First-principles data

At the DFT-r2SCAN level, sigma-5 (310)[001] symmetric tilt grain boundary in fcc Ir with B impurity (segregation site: most open Ir, boundary area per solute atom = 0.94 nm²) (remark: this method missed its lab check; the solute relaxes over 1 Å off that site) shows a segregation energy from an interstitial site in bulk Ir (negative if bound) of -0.21 eV.